First-principles data

aqueous cleavage of the Si-O bond of Si(OH)-O at a bridgehead of the cage Si(OSiH2O)3SiH (a cluster model of SiO2) by HF with H3O⁺, explicit solvation by 3 extra waters, 1 molar etchant in preassociated form, associative channel | ωB97M-V/C-PCM//B3LYP-D4 (remark: this method missed its lab check) | Gibbs free energy barrier at 25 °C (largest rise from the reactants or any preceding minimum) 81.8 kJ mol⁻¹ | log10 of the Eyring rate constant per bond (s⁻¹) at 25 °C and 1 M preassociated etchant -1.5